DFT results

DFT-PBE predicts that GaScNAs (P3m1) has a K<sub>0</sub> of 87 GPa. DFT-PBE gives CsCl-type RuSi (Pm-3m) a K<sub>0</sub> of 254 GPa. DFT-PBE gives Mn (Im-3m) (remark: not the ground state) a K<sub>0</sub> of 242 GPa. As measured, Mn (cubic, I-43m) has a bulk modulus of 125 GPa (293 K, adiabatic). DFT-PBE predicts that Na (Im-3m) has a K<sub>0</sub> of 8 GPa. As measured, it has a bulk modulus of 6.8 GPa (bcc, 298 K). SevenNet-0 (machine-learned potential) predicts that Sr2Mn2ZnPb3 (I4mm) has a K<sub>0</sub> of 26 GPa. PET-MAD-S 1.6 (machine-learned potential) gives KNa<sub>5</sub>S<sub>6</sub> (Amm2) a K<sub>0</sub> of 26 GPa. MACE-MPA-0 (machine-learned potential) predicts that MgZnSi<sub>2</sub>O<sub>6</sub> (R3) has a K<sub>0</sub> of 179 GPa. revTPSS gives diamond cubic Si (Fd-3m) a K<sub>0</sub> of 94 GPa. When Si (Fd-3m) is measured, the bulk modulus is 99 GPa (diamond). DFT-PBE predicts that BaCa<sub>2</sub>Sb<sub>2</sub> (P-3m1) has a K<sub>0</sub> of 29 GPa. PET-OMAD-S (machine-learned potential) predicts that AgCuAl (C2/m) has a K<sub>0</sub> of 117 GPa. DFT-PBEsol predicts that In<sub>4</sub>SbAs<sub>3</sub> (P-43m) has a K<sub>0</sub> of 53 GPa. DFT (LDA) gives AlN (P-6m2) a K<sub>0</sub> of 119 GPa. In the lab, AlN (wurtzite, P63mc) shows a bulk modulus of 208 GPa. SevenNet-0 (machine-learned potential) predicts that Zr<sub>2</sub>HfS<sub>6</sub> (P-3m1) (remark: doubtful: the cell is unstable against strain in DFT) has a K<sub>0</sub> of 127 GPa. rigid-ion Morse (force field) gives BaTiO<sub>3</sub> (Cmcm) (at 4 gigapascals) a K<sub>0</sub> of 152 GPa. When BaTiO3 (P4mm) at ambient pressure is measured, the bulk modulus is 162 GPa. MACE-MPA-0 (machine-learned potential) predicts that Ga<sub>3</sub>PBiSb (Cm) has a K<sub>0</sub> of 51 GPa. DFT-PBE gives TiNbRu<sub>2</sub> (Fm-3m) a K<sub>0</sub> of 226 GPa. PET-OMat-S (machine-learned potential) gives PdCo<sub>7</sub> (Fmmm) a K<sub>0</sub> of 177 GPa. PET-OMat-S (machine-learned potential) predicts that NbVN<sub>2</sub> (Pmm2) has a K<sub>0</sub> of 325 GPa. MACE-MPA-0 (machine-learned potential) predicts that Hf3NbO8 (Pm-3m) has a K<sub>0</sub> of 264 GPa. Stillinger-Weber (force field) gives zinc-blende CdS a K<sub>0</sub> of 61 GPa. When CdS (P63mc) is measured, the bulk modulus is 59 GPa. revPBE+D3(BJ) predicts that wurtzite InN (P63mc) has a K<sub>0</sub> of 127 GPa. Experimentally, it has a bulk modulus of 126 GPa (wurtzite). PBE+D3(BJ) gives InGa<sub>3</sub>Se<sub>4</sub> (P3m1) a K<sub>0</sub> of 30 GPa. PET-OMAD-S (machine-learned potential) gives Li<sub>4</sub>Cl<sub>3</sub>Br (Cmmm) a K<sub>0</sub> of 34 GPa. PET-OMat-S (machine-learned potential) predicts that NbAlCoNi (Pmmm) has a K<sub>0</sub> of 176 GPa. optB88-vdW gives zinc-blende GaP a K<sub>0</sub> of 76 GPa. When it is measured, the bulk modulus is 87.4 GPa (zincblende, EXAFS). MACE-MPA-0 (machine-learned potential) gives SrCaPt<sub>3</sub>O<sub>8</sub> (R3m) a K<sub>0</sub> of 112 GPa. PBE+D3(BJ) predicts that SrPb3 (Pm-3m) has a K<sub>0</sub> of 38 GPa. PET-OMat-S (machine-learned potential) predicts that Ni<sub>3</sub>Co<sub>3</sub>Sn<sub>2</sub> (Pmm2) has a K<sub>0</sub> of 158 GPa. SevenNet-l3i5 (machine-learned potential) predicts that LaS (Fm-3m) (in the LuS lattice) has a K<sub>0</sub> of 188 GPa. In the lab, unstrained LaS (fcc, Fm-3m) shows a bulk modulus of 83 GPa. PET-OMat-S (machine-learned potential) gives InBP2 (P3m1) a K<sub>0</sub> of 80 GPa. Stillinger-Weber (force field) predicts that HgZnS<sub>2</sub> (Cm) has a K<sub>0</sub> of 78 GPa. vdW-DF-C09 predicts that LiMg<sub>2</sub>Hg (Fm-3m) has a K<sub>0</sub> of 59 GPa.